First-principles data

[GFN1-xTB (tight binding)] WMo2S4Se2 in No. 156, +1.5% uniaxial strain along [1-100] (remark: doubtful: it relaxed to a cell whose proportions differ from the given one's by over 8%): hole effective mass (harmonic mean over directions) = 0.694 mₑ, elastic strain energy = 1.852 meV/atom, uniaxial stress (+ tensile, − compressive) = 2.173 GPa
[MACE-MPA-0 (machine-learned potential)] BaSrTi2O6 in No. 6: cell volume per atom = 12.9 A^3/atom
[DFT-PBEsol] RuNiCu2 in No. 123: calculated band gap = 0.00 eV
[DFT-PBE] PtPdSi2 in No. 26, -1% biaxial strain in the (001) plane: cell length a = 3.523 angstrom, lattice parameter b = 6.038 angstrom, lattice parameter c = 5.687 angstrom, volumetric mass density = 9.820 g/cm^3, mean nearest-neighbor separation = 2.449 angstrom, minimum distance from Pt to its nearest neighbors = 2.435 angstrom